DFT results

Within v2-sregTM, cubic Zr6CdIn in F4_132, no. 210 (superlattice period 2 + 2) (remark: doubtful: the average over energy may be far from the value at the Fermi level itself, and can even change the other way) is found to have a density of states within about 0.4 eV of the Fermi energy of 1.008 states/eV per atom. Within PET-OMat-S (machine-learned potential), orthorhombic AlGaS2Te in Imm2, no. 44 (superlattice period 1 + 1) is found to have a Γ-point frequency of the computational cell's topmost phonon branch of 442.1 cm⁻¹. tetragonal dichromium boride in I4/mcm, no. 140 was studied in optB88-vdW, where its density of states within about 0.4 eV of the Fermi energy equals 0.849 states/eV per atom. cubic IrPb2 in Fm-3m, no. 225 was studied in rSCAN, where its formation energy equals 0.05 eV atom⁻¹.